First-principles data

(010)-oriented Ta3W2Mo2 surface (P-1), 17.9 Å thick layer
functional: r²SCAN
calculated band gap: 0.00 eV

Y2CuZn4Ga3 (P-4m2)
functional: HISS
calculated band gap: 0.00 eV

NiO2F (C2221)
functional: HSE
remark: doubtful: a missing or small moment may come from starting with too little spin, or none
calculated band gap: 0.00 eV

Co2Pt2Ni7 (C2/m)
functional: optPBE-vdW
calculated band gap: 0.00 eV

Ag2Al2STe3 (C2)
functional: rMS-RPBEl
calculated band gap: 1.52 eV

(110)-oriented Ag2PbBr4 surface (C2/m), 12.7 Å thick layer
functional: SG4
calculated band gap: 2.48 eV

Cd2OS (I-42d)
functional: HSE
calculated band gap: 1.34 eV

BaPdP (P-6m2)
functional: HSE
calculated band gap: 0.00 eV

(110)-oriented CsMoO3 surface (P21/m), 8.0 Å thick layer
functional: HSE
calculated band gap: 2.65 eV

(110)-oriented MgNi2H3 surface (Cmce), 9.9 Å thick layer
functional: r²SCAN
calculated band gap: 0.00 eV

Ti4IrCu, (110)-cut slab, ~8 Å thick
functional: vdW-DF
calculated band gap: 0.00 eV

V4Rh5, (100) film, about 8 Å thick ({110} on the underlying cubic axes), with Ir for the outermost Rh
functional: MS-B86bl
calculated band gap: 0.00 eV